{"formula": "Ti2H3Se", "sg": "P-3m1", "xc": "DFT-r2SCAN", "density [g/cm³]": 4.53, "energy relative to competing phases [meV/atom]": 23, "atomisation energy per atom [eV per atom]": 3.87, "total DOS at the Fermi energy [per eV per atom]": 0.24}